First-principles data

compound, system, functional, remark, "minimum segregation energy over all sites, relative to a substitutional site in bulk RuAl (negative if bound) [eV]"
substitutional Ti on the Ru site at the Σ3 (111)[1-10] symmetric tilt grain boundary of CsCl-type RuAl, area per solute atom of 0.62 nm², GGA-PBEsol, not checked against measurements, -0.74